First-principles data

Task: estimate the HSE06 on r2SCAN+rVV10 geometries result for t-phase Hf0.5Zr0.5O2 (P42/nmc) with 18.8% Pr (cation-site basis) and 4.69% compensating O vacancies (O-site basis) (stress-free, one quasi-random Hf13Zr13Pr6O61 cell) (remark: not checked against measurements; the tetragonal cell is distorted, and is tetragonal only on average; nearer to cubic than to tetragonal; 4f levels left out).
Answer: calculated electronic band gap (counting any defect levels) 5.30 eV